Co2 Si4 Ti1 W1 (#10)
functional: r²SCAN
density of states N(E) averaged over approximately E_F ± 0.4 eV: 0.506 states/eV per atom
spin polarization near the Fermi level: -4.19 %
largest atomic spin magnetic moment: 0.569 μB

La3Mn2Sb3O14 (R-3m)
functional: HSE06
calculated widest gap in the density of states around E_F: 2.325 eV
calculated energy gap between occupied and unoccupied states: 2.325 eV
largest atomic spin magnetic moment: 4.449 μB

Co5 Ti1(100) surface (#65), 7.0 Å thick film
functional: BEEF-vdW
remark: doubtful
workfunction: 4.4 eV

Hf3 S10 Ta1 Zr1 (#156), neutral missing sulfur atom (site 4 of 10), 45-atom cell, chemical potentials of the pure elements
functional: r²SCAN+D3(BJ)
formation enthalpy: 2.8 eV